We ran HSE06 on a neutral Va(P) center (site 1 of 3) in monoclinic Ga₅AlN₃P₃ (space group Cm, monoclinic) (36-atom cell, from the pure elements) (remark: doubtful: it includes the strain energy of another functional's geometry) and found that its formation energy is 2.84 eV.
We ran PBEsol on a neutral Oᵢ center in tetragonal Ag₆GaAl (space group P4/mmm, tetragonal) (32-atom cell, from the pure elements) (remark: doubtful) and found that its formation energy is -1.17 eV.
When a neutral Te(V) center in triclinic VPt₂S₄Te₂ (space group P1̄, triclinic) (36-atom cell, from the pure elements) is calculated with vdW-DF (remark: doubtful: it includes the strain energy of another functional's geometry), the formation energy is 3.34 eV.
We ran r2SCAN on a neutral Va(Ru) center in tetragonal Zr₂RuGa₈ (space group P4/mmm, tetragonal) (44-atom cell, from the pure elements) and found that its formation energy is 1.44 eV.
We ran SevenNet-l3i5 (machine-learned potential) on a neutral Va(S) center (site 1 of 2) in monoclinic Cu₂CdSnS₃Se (space group Cm, monoclinic) (32-atom cell, from the pure elements) and found that its formation energy is 1.41 eV.
We ran PBEsol on a neutral Te-on-Ge antisite in PdGeTe (space group P213) (24-atom cell, from the pure elements) and found that its formation energy is 0.15 eV.
When a neutral Va(Cu) center in monoclinic Ba₂UCu₂S₅ (space group C2/m, monoclinic) (30-atom cell, from the pure elements) is calculated with SevenNet-0 (machine-learned potential), the formation energy is 0.18 eV.
We ran r2SCAN on a neutral Va(Cu) center in orthorhombic RhCuZn₆ (space group Pmm2, orthorhombic) (32-atom cell, from the pure elements) and found that its formation energy is 0.62 eV.
When a neutral Va(Zn) center (site 2 of 4) in trigonal YSc₃Zn₈ (space group P3m1, trigonal) (36-atom cell, from the pure elements) is calculated with PET-OMat-S (machine-learned potential), the formation energy is 1.63 eV.
When a neutral Va(Al) center in monoclinic Ca₂AlGeP (space group P2₁/m, monoclinic) (30-atom cell, from the pure elements) is calculated with PBEsol (remark: doubtful: it relaxed to a cell whose proportions differ from the given one's by over 8%), the formation energy is 1.88 eV.
We ran MACE-MPA-0 (machine-learned potential) on a neutral Si(Mg) center in trigonal Mg₃RhAl₃Si₂ (space group P31m, trigonal) (54-atom cell, from the pure elements) and found that its formation energy is 0.99 eV.
We ran HSE06 on a neutral Va(C) center (next to 2 Nb, 2 Ta and 2 Ti) in orthorhombic Ti₂TaNbC₄ (space group Pmmm, orthorhombic) (32-atom cell, from the pure elements) (remark: doubtful: it includes the strain energy of another functional's geometry) and found that its formation energy is 0.73 eV.
When a neutral N vacancy (next to 4 In and 2 Sc) in ScInN2 (space group C2/c) (32-atom cell, from the pure elements) is calculated with LDA (remark: doubtful: it includes the strain energy of another functional's geometry), the formation energy is 2.59 eV.
We ran SevenNet-0 (machine-learned potential) on a neutral Hᵢ center in tetragonal U₃Si₂C₂ (space group I4/mmm, tetragonal) (35-atom cell, from the pure elements) and found that its formation energy is 0.31 eV.
When a neutral P(Sb) center in tetragonal Ca₂Sc₂Sb₂P (space group I4/mmm, tetragonal) (35-atom cell, from the pure elements) is calculated with r2SCAN, the formation energy is 0.14 eV.
We ran r2SCAN on a neutral Sn(Si) center in orthorhombic SiSn (space group Fmmm, orthorhombic) (48-atom cell, Si-rich) and found that its formation energy is -0.66 eV.
We ran HSE06 on a neutral Va(Cu) center (4-fold site) in monoclinic Ca₃Cu₃Zn₈ (space group C2/m, monoclinic) (28-atom cell, from the pure elements) (remark: doubtful: it includes the strain energy of another functional's geometry) and found that its formation energy is 0.41 eV.
When a neutral Va(Y) center in monoclinic La₃Y₂ScTe₆ (space group C2/m, monoclinic) (36-atom cell, from the pure elements) is calculated with r2SCAN, the formation energy is 0.81 eV.
When a neutral Ruᵢ center in tetragonal Ba₂RuN₂ (space group I4/mmm, tetragonal) (25-atom cell, from the pure elements) is calculated with PET-OMat-S (machine-learned potential), the formation energy is 2.28 eV.
We ran AM05 on a neutral Baᵢ center in trigonal BaIrPdO₆ (space group P312, trigonal) (27-atom cell, from the pure elements) (remark: doubtful: it includes the strain energy of another functional's geometry) and found that its formation energy is -3.57 eV.
When a neutral Va(Rh) center in orthorhombic La₄RhGa₃ (space group Pmm2, orthorhombic) (32-atom cell, from the pure elements) is calculated with PBEsol, the formation energy is 1.83 eV.
We ran r²SCAN+SOC on a neutral Hf vacancy (site 3 of 3) in Hf3W3C4Si2 (space group P3m1) (48-atom cell, from the pure elements) (remark: doubtful: it includes the strain energy of another functional's geometry) and found that its formation energy is 6.10 eV.
When a neutral Hᵢ center in monoclinic Sn₃Ge₃Si (space group Cm, monoclinic) (42-atom cell, from the pure elements) is calculated with SevenNet-0 (machine-learned potential), the formation energy is 0.25 eV.
When a neutral Fe vacancy (site 1 of 2) in Tl2Fe3S4 (space group C2/m) (36-atom cell, from the pure elements) is calculated with r²SCAN+rVV10 (remark: doubtful: it includes the strain energy of another functional's geometry), the formation energy is -4.95 eV.
We ran r2SCAN on a neutral B vacancy in NaSrBO3 (space group P21/c) (48-atom cell, from the pure elements) and found that its formation energy is 10.43 eV.
We ran HSE06 on a neutral C vacancy in Ge5Si2C (space group Pm) (32-atom cell, from the pure elements) (remark: doubtful: it includes the strain energy of another functional's geometry) and found that its formation energy is -0.40 eV.
We ran PBEsol on a neutral N interstitial in Sc3Zr (space group C2/m) (32-atom cell, Sc-rich) and found that its formation energy is -3.77 eV.
We ran PBEsol on a neutral Va(Se) center (site 1 of 4) in trigonal Cd₃SSe₂ (space group P3m1, trigonal) (36-atom cell, from the pure elements) and found that its formation energy is 2.65 eV.
When a neutral Va(Ti) center (5-fold site) in hexagonal Ti₅P₃ (space group P6₃/mcm, hexagonal) (32-atom cell, P-rich) is calculated with TM (remark: doubtful: it includes the strain energy of another functional's geometry), the formation energy is 0.65 eV.
When a neutral Seᵢ center in tetragonal In₃SbSe₂ (space group I4/mmm, tetragonal) (30-atom cell, from the pure elements) is calculated with LDA (remark: doubtful: it includes the strain energy of another functional's geometry), the formation energy is 1.12 eV.
We ran MACE-MPA-0 (machine-learned potential) on a neutral Liᵢ center in rhombohedral SnSiO₃ (space group R3̄, rhombohedral) (30-atom cell, from the pure elements) and found that its formation energy is -0.70 eV.
We ran PET-MAD-S 1.6 (machine-learned potential) on a neutral Ga(Al) center (site 1 of 3) in tetragonal Ca₂CuGa₃Al₄ (space group P4̄m2, tetragonal) (30-atom cell, from the pure elements) and found that its formation energy is 0.02 eV.